Computed values

r²SCAN + SOC predicts that ordered NaLiPS3 (C2/m) has a valence spin splitting of 0.00 meV, a valence spin splitting coefficient α of 0.00 eV Å, a conduction spin splitting of 0.00 meV and a conduction spin splitting coefficient α of 0.00 eV Å.

r²SCAN + SOC predicts that CsLuS2 (P6_3/mmc) has a valence spin splitting of 0.00 meV, a valence spin splitting coefficient α of 0.00 eV Å, a conduction spin splitting of 0.00 meV and a conduction spin splitting coefficient α of 0.00 eV Å.

r²SCAN + SOC gives Li4GeSe4 (Cmcm) a valence spin splitting of 0.00 meV, a valence spin splitting coefficient α of 0.00 eV Å, a conduction spin splitting of 0.00 meV and a conduction spin splitting coefficient α of 0.00 eV Å.

r²SCAN + SOC predicts that LiNbO3 (R3m) has a valence spin splitting of 0.00 meV and a conduction spin splitting of 61 meV.

r²SCAN + SOC predicts that RbLi2BiI6 (R-3) has a valence spin splitting of 0.00 meV, a valence spin splitting coefficient α of 0.00 eV Å, a conduction split off energy of 1.47 eV, a conduction spin splitting of 0.00 meV and a conduction spin splitting coefficient α of 0.00 eV Å.

r²SCAN + SOC gives Na2Mg2P3O9N (P213) a valence spin splitting of 0.00 meV and a conduction spin splitting of 0.00 meV.

r²SCAN + SOC predicts that KLiBaH4 (Cmcm) has a valence spin splitting of 0.00 meV, a valence spin splitting coefficient α of 0.00 eV Å, a conduction spin splitting of 0.00 meV and a conduction spin splitting coefficient α of 0.00 eV Å.

r²SCAN + SOC gives PdSi3P2 (P1) a valence spin splitting of 11 meV, a conduction spin splitting of 0.00 meV and a conduction spin splitting coefficient α of 0.06 eV Å.

r²SCAN + SOC gives Rb3Se2S (P-62m) a valence spin splitting of 0.00 meV and a conduction spin splitting of 0.00 meV.

r²SCAN + SOC gives LiCaBO3 (Pbca) a valence spin splitting of 0.00 meV, a valence spin splitting coefficient α of 0.00 eV Å, a conduction spin splitting of 0.00 meV and a conduction spin splitting coefficient α of 0.00 eV Å.

r²SCAN + SOC gives C17H16BrNO (P2_1) a valence spin splitting of 0.00 meV and a conduction spin splitting of 0.00 meV.

r²SCAN + SOC gives ordered Cs0.5Rb0.5TlBr4 (I-4) a valence spin splitting of 0.00 meV and a conduction spin splitting of 0.00 meV.

r²SCAN + SOC gives C8H5FeNO2S (P-1) a valence spin splitting of 0.00 meV, a valence spin splitting coefficient α of 0.00 eV Å, a conduction spin splitting of 0.00 meV and a conduction spin splitting coefficient α of 0.00 eV Å.

r²SCAN + SOC predicts that LiInThBr6 (P-31c) has a valence spin splitting of 0.00 meV, a valence spin splitting coefficient α of 0.00 eV Å, a conduction spin splitting of 0.00 meV and a conduction spin splitting coefficient α of 0.00 eV Å.

r²SCAN + SOC predicts that Cs2KAu3Bi2 (R-3m) has a valence spin splitting of 0.00 meV, a valence spin splitting coefficient α of 0.00 eV Å, a conduction spin splitting of 0.00 meV and a conduction spin splitting coefficient α of 0.00 eV Å.

r²SCAN + SOC gives MgSnI4 (C2/m) a valence spin splitting of 0.00 meV, a valence spin splitting coefficient α of 0.00 eV Å, a conduction spin splitting of 0.00 meV and a conduction spin splitting coefficient α of 0.00 eV Å.

r²SCAN + SOC gives Na2HgThS4 (P2/m) a valence spin splitting of 0.00 meV, a valence spin splitting coefficient α of 0.00 eV Å, a conduction spin splitting of 0.00 meV and a conduction spin splitting coefficient α of 0.00 eV Å.

r²SCAN + SOC predicts that C30H30O6S2 (C2) has a valence spin splitting of 0.00 meV and a conduction spin splitting of 0.00 meV.

r²SCAN + SOC gives C20H16N2O2 (P-1) a valence spin splitting of 0.00 meV, a valence spin splitting coefficient α of 0.00 eV Å, a conduction spin splitting of 0.00 meV and a conduction spin splitting coefficient α of 0.00 eV Å.

r²SCAN + SOC gives Ba3Mg2Cu2P4 (P-3m1) a valence spin splitting of 0.00 meV, a valence spin splitting coefficient α of 0.00 eV Å, a conduction spin splitting of 0.00 meV and a conduction spin splitting coefficient α of 0.00 eV Å.

r²SCAN + SOC gives Y7ScO12 (C2/c) a valence spin splitting of 0.00 meV, a valence spin splitting coefficient α of 0.00 eV Å, a conduction spin splitting of 0.00 meV and a conduction spin splitting coefficient α of 0.00 eV Å.

r²SCAN + SOC predicts that Sr2YTaO6 (C2/m) has a valence spin splitting of 0.00 meV, a valence spin splitting coefficient α of 0.00 eV Å, a conduction spin splitting of 0.00 meV and a conduction spin splitting coefficient α of 0.00 eV Å.

r²SCAN + SOC gives Cs2TlLaO4 (I-4) a valence spin splitting of 97 meV and a conduction spin splitting of 0.00 meV.

r²SCAN + SOC gives KMg2Cd2As3 (R-3m) a valence spin splitting of 0.00 meV, a valence spin splitting coefficient α of 0.00 eV Å, a conduction spin splitting of 0.00 meV and a conduction spin splitting coefficient α of 0.00 eV Å.

r²SCAN + SOC gives Na2(BF4)F (I4_1/amd) a valence spin splitting of 0.00 meV, a valence spin splitting coefficient α of 0.00 eV Å, a conduction spin splitting of 0.00 meV and a conduction spin splitting coefficient α of 0.00 eV Å.

r²SCAN + SOC predicts that NaLa2PaN4 (Fmm2) has a valence spin splitting of 0.00 meV, a valence spin splitting coefficient α of 0.18 eV Å and a conduction spin splitting of 0.00 meV.

r²SCAN + SOC predicts that PdZrTe2 (P3m1) has a valence spin splitting of 0.00 meV, a valence spin splitting coefficient α of 0.08 eV Å, a conduction spin splitting of 11 meV and a conduction spin splitting coefficient α of 0.28 eV Å.

r²SCAN + SOC gives CsB3O3F2(OH)2 (P21/c) a valence spin splitting of 0.00 meV, a valence spin splitting coefficient α of 0.00 eV Å, a conduction spin splitting of 0.00 meV and a conduction spin splitting coefficient α of 0.00 eV Å.

r²SCAN + SOC gives YMgInSe3 (Cmcm) a valence spin splitting of 0.00 meV, a valence spin splitting coefficient α of 0.00 eV Å, a conduction spin splitting of 0.00 meV and a conduction spin splitting coefficient α of 0.00 eV Å.

r²SCAN + SOC gives NaCd2F5 (Cmcm) a valence spin splitting of 0.00 meV, a valence spin splitting coefficient α of 0.00 eV Å, a conduction spin splitting of 0.00 meV and a conduction spin splitting coefficient α of 0.00 eV Å.

r²SCAN + SOC predicts that C5H8N10 (P21) has a valence spin splitting of 0.00 meV and a conduction spin splitting of 0.00 meV.

r²SCAN + SOC predicts that TiSnCl6 (C2/m) has a valence spin splitting of 0.00 meV, a valence spin splitting coefficient α of 0.00 eV Å, a conduction spin splitting of 0.00 meV and a conduction spin splitting coefficient α of 0.00 eV Å.